Calculated properties

| Compound | Symmetry | System | Method | Magnetization M [μ_B/atom] |
|---|---|---|---|---|
| Fe3Pd | C2/m, No. 12 | - | PBEsol | 2.07 |
| RuNiPt2 | P4/mmm, No. 123 | constrained to the RuNiCu2 lattice | WC | 0.00 |
| MnFe3 | P4/mmm | - | r2SCAN | 1.91 |
| LuCoGe | Pnma, No. 62 | - | PBE | 0.00 |